Computed values

According to r2SCAN+rVV10, Na2AgRe3O12 (No. 15) has a density of 6.25 g/cm³, an energy above competing phases of 0 meV/atom and a cohesive energy of 5.34 eV/atom. At the r2SCAN level, Rb2BiSbTe4 (No. 10) shows an electronic permittivity of 10.69. At the r2SCAN level, CaLuNiH5 (No. 107) shows an energy of formation of -0.57 eV per atom. According to r2SCAN, Be2TiO4 (Fdd2) has a net moment of 0.00 μB per atom. According to r2SCAN, CaLuSe2 (No. 141) has a width of the clear window above the lowest plasmon of 0.10 eV, a width of the hyperbolic range of photon energy of 0.00 eV, a chroma C* of 19, a lightness L* of 37, a redness a* of 19 and a yellowness b* of 2. At the r2SCAN level, Y2ReOs2Al (C2/m) shows a calculated band gap of 0.00 eV. At the r2SCAN level, K2O (No. 129) shows a density of 2.51 g/cm³ and a cohesive energy of 2.61 eV/atom. As measured, K2O (Fm-3m) has a cohesive energy of 789 kJ/mol (atomization enthalpy from thermochemical formation enthalpies). As measured, K2O (cubic, Fm-3m) has a density of 2.35 g/cm³ (298 K). According to r2SCAN, static, by perturbation theory, Sr2CaSi3P6 (I-42d) has a powder-averaged static d of 20.86 pm/V and a largest static d for like polarisations of 28.50 pm/V. At the DD-r2SCANH with spin-orbit coupling level, CsBiMo2O8 (No. 164) shows an excess of the least direct gap over the band gap by DD-r2SCANH of 0.00 eV. According to r2SCAN+rVV10, KNaCu5P3 (No. 160) has a least plasma energy over polarisations of 0.14 eV, a share of sunlight that a flat surface absorbs of 55 %, a plasmonic quality −ε1/ε2 at 633 nm of 0.00 and a reflectance at 633 nm of 30 %. According to r2SCAN+rVV10, ClO2F7 (No. 5) has an energy of formation of -0.48 eV per atom. At the r2SCAN+rVV10 level, Pb3Te2I2 (No. 166) shows a lowest optical vibration at Γ of 30 cm⁻¹, a highest vibration at Γ, with the longitudinal shift of 125 cm⁻¹ and a mean frequency of the polar vibrations of 47 cm⁻¹. At the r2SCAN level, Li4Bi2O5 (No. 13) shows a volume of 12.8 Å³ per atom. At the r2SCAN+rVV10 level, NaInTe2 (No. 140) shows an energy of formation of -0.73 eV per atom. According to PBEsol, ScHf2S4 (No. 65) has a density of 6.81 g/cm³ and a states at Fermi level of 0.37 per eV per atom. At the r2SCAN level, dyscrasite (Ag3Sb) (No. 25) shows a net moment of 0.00 μB per atom.